DFT results

Formula & Case & Functional & Remark & Result \\
\hline
Hf(cyclo[CCHCHCHCH])(NH)Cl adsorbed on Hf/N-terminated HfN(100) & - & rev-vdW-DF2 & this method missed its lab check & formation energy with Hf(s), CH$_4$(g), HCl(g), NH$_3$(g) and H$_2$(g) as reference species 0.26 eV \\
amorphous In-Ga-Zn oxide (In:Ga:Zn = 1:1:4) & O atom (bonded to 1 In and 2 Zn; to 1 In and 3 Zn without the defect; 3.02 Å from the defect) at interstitial H (charge +1; as a hydroxyl; nearest metals Zn at 2.4 Å, Zn at 2.4 Å, Zn at 2.5 Å, Zn at 2.7 Å and In at 2.7 Å) & r²SCAN & not checked against measurements; a learned potential made the glass; without the cell's charged background, about 0.2 eV higher per unit of positive charge; with the core hole its sign may differ & O 1s binding energy shift without final-state effects, relative to the O average in the defect-free film -0.32 eV; defect-induced initial-state shift in the O 1s binding energy of the same atom 0.29 eV \\